Calculations on electrons in Ca4SnS5 [I4] with r2SCAN + SOC yield a Seebeck coefficient α for a doping density of 1e+18/cm³ at 300 K of -512 μV/K, a Seebeck coefficient α for a doping density of 1e+19/cm³ at 300 K of -316 μV/K, a Seebeck coefficient α for a doping density of 1e+20/cm³ at 300 K of -140 μV/K and a Seebeck coefficient α for a doping density of 1e+21/cm³ at 300 K of -72 μV/K. Calculations on mobile electrons in Sr2SnO2Se2 [C2/m] with HSE06 + SOC yield a Seebeck coefficient α for a doping density of 1e+18/cm³ at 300 K of -395 μV/K, a Seebeck coefficient α for a doping density of 1e+19/cm³ at 300 K of -229 μV/K, a Seebeck coefficient α for a doping density of 1e+20/cm³ at 300 K of -156 μV/K and a Seebeck coefficient α for a doping density of 1e+21/cm³ at 300 K of -72 μV/K.